{"formula": "Mg2O3Sr(010) surface", "sg": "Immm", "case": "6.2 Å film", "xc": "DFT-r2SCAN", "ionization energy [eV]": 4.12}
{"formula": "BiBr4Te2", "sg": "P-1", "case": "nanosheet, 2 layers", "xc": "HSE06+D3", "ionization energy [eV]": 7.14}
{"formula": "NbO4Sc(110) surface", "sg": "C2/m", "case": "3.7 Å film", "xc": "DFT-r2SCAN", "ionization energy [eV]": 7.35}
{"formula": "Cl2LiRb(100) surface", "sg": "P4/nmm", "case": "7.1 Å film", "xc": "HSE12s", "ionization energy [eV]": 7.37}
{"formula": "CaCl2", "case": "film with its surfaces parallel to the (101) planes, about 14 Å thick", "xc": "HISS", "ionization energy [eV]": 8.76}
{"formula": "Br6CoMg2", "sg": "P-31m", "case": "nanosheet, 2 layers", "xc": "BEEF-vdW", "ionization energy [eV]": 6.67}
{"formula": "Mg5P4Sr(11-20) surface", "sg": "P-3m1", "case": "6.3 Å film", "xc": "HLE16", "ionization energy [eV]": 5.05}
{"formula": "K2AgVSe4", "sg": "Fddd", "case": "(100) surface, 5.9 Å film", "xc": "DFT-HSE06", "ionization energy [eV]": 4.25}
{"formula": "Br4I2Rb2Ti(010) surface", "sg": "C2/m", "case": "7.5 Å film", "xc": "DFT-HSE06", "ionization energy [eV]": 6.83}
{"formula": "Cl3LiZn", "sg": "Cmc2_1", "case": "nanosheet, 2 layers", "xc": "DFT (LDA)", "ionization energy [eV]": 7.95}
{"formula": "Al2Ga3P4Sb(010) surface", "sg": "Cm", "case": "5.9 Å film", "xc": "DFT (LDA)", "ionization energy [eV]": 5.48}
{"formula": "CdHgTe2", "sg": "P3m1", "case": "(11-20) surface, 11.5 Å film", "xc": "HSE03", "ionization energy [eV]": 5.49}
{"formula": "AlKO6Ti2(110) surface", "sg": "C2/c", "case": "13.5 Å film", "xc": "DFT-HSE06", "ionization energy [eV]": 6.92}
{"formula": "Li2NaSb(110) surface", "sg": "Fm-3m", "case": "16.7 Å film", "xc": "DFT-r2SCAN", "ionization energy [eV]": 3.86}
{"formula": "Br3CsCu(100) surface", "sg": "I4/mmm", "case": "11.0 Å film", "xc": "DFT-HSE06", "ionization energy [eV]": 6.44}
{"formula": "HLaO(110) surface", "sg": "F-43m", "case": "11.9 Å film", "xc": "vdW-DF-cx", "ionization energy [eV]": 4.49}
{"formula": "PbF3", "sg": "Fm-3m", "case": "(001) surface, 4.5 Å film", "xc": "DFT (LDA)", "ionization energy [eV]": 8.67}
{"formula": "CuS3SrY(010) surface", "sg": "P2_1/m", "case": "7.7 Å film", "xc": "r2SCAN+D3(BJ)", "ionization energy [eV]": 4.85}
{"formula": "GeSc2Te4(100) surface", "sg": "I-4m2", "case": "11.6 Å film", "xc": "DFT-r2SCAN", "ionization energy [eV]": 4.98}
{"formula": "Cd4HgSe2Te3(010) surface", "sg": "R3m", "case": "9.0 Å film", "xc": "r2SCAN+D3(BJ)", "ionization energy [eV]": 5.58}
{"formula": "Zn2NI", "sg": "Pnma", "case": "(100) surface, 9.5 Å film", "xc": "DFT-PBEsol", "ionization energy [eV]": 5.70}
{"formula": "Cl2PtTe", "sg": "P-1", "case": "nanosheet, 4 layers", "xc": "TASK", "ionization energy [eV]": 7.12}
{"formula": "Cs2Pt2NiSe4", "sg": "Fmmm", "case": "(110) surface, 5.7 Å film", "xc": "r2SCAN+rVV10", "ionization energy [eV]": 3.62}
{"formula": "BaV2CoO8", "sg": "P-3", "case": "(10-10) surface, 13.4 Å film", "xc": "HISS", "ionization energy [eV]": 9.13}